First-principles data

* B6 Mg2 Ti1 (C2/m): MACE-MPA-0 (machine-learned potential) lowest zone-centre optic mode frequency (negative when imaginary) 208.1 cm^-1
* La3 Lu1 O6 (Cm): MACE-MPA-0 (machine-learned potential) lowest zone-centre optic mode frequency (negative when imaginary) 61.21 cm^-1